Simulation summary

With r²SCAN+rVV10, we obtain for the band of the O-H stretch of hydrogen-bonded OH bonded to Al and Si (one mode per cell) at the reacting site after the step Al-O-H* + Hf(NMe2)4 → Al-O-Hf(NMe2)3* + HNMe2 (earlier: AlMe3 monomer binds at O-H and loses Me as CH4, then H2O replaces the grafted group's Me with OH, releasing CH4 (twice)) on α-cristobalite SiO2(101) with 4.9 single silanols per nm² (1.6 nm² cell) (remark: such values missed their lab check in r2SCAN+rVV10; the product may have lower forms; rough for a hydrogen-bonded group) an anharmonic wavenumber (Morse estimate) of 3129 cm-1.

Calculations on the band of the O-H stretch of weakly hydrogen-bonded OH bonded to two Al (3 modes per cell) at the reacting site after the step O-H* + HfBr4 → O-HfBr3* + HBr on hydroxylated α-Al$_{2}$O$_{3}$(0001) with a bridging OH density of 15.3 nm⁻² (slab model with a cell area of 1.4 nm²) with r²SCAN+rVV10 (remark: such values missed their lab check in r2SCAN+rVV10; the product may have lower forms; rough for a hydrogen-bonded group) yield an anharmonic wavenumber (Morse estimate) of 3481 cm-1.

Calculations on the band of the N-H stretch of weakly hydrogen-bonded NH bonded to Hf and Si (one mode per cell) at the reacting site after the step N-Hf(NH2)(NMe2)2* + NH3 → N-Hf(NH2)2(NMe2)* + HNMe2 (earlier: Hf(NMe2)4 binds at N-H and loses NMe2 as HNMe2, then NH3 replaces the grafted group's NMe2 with NH2, releasing HNMe2) on β-Si3N4(0001) with 6.0 NH2 and 6.0 NH per nm² (1.5 nm² cell) with r²SCAN+rVV10 (remark: such values missed their lab check in r2SCAN+rVV10; the product may have lower forms; rough for a hydrogen-bonded group) yield an anharmonic wavenumber (Morse estimate) of 3382 cm-1.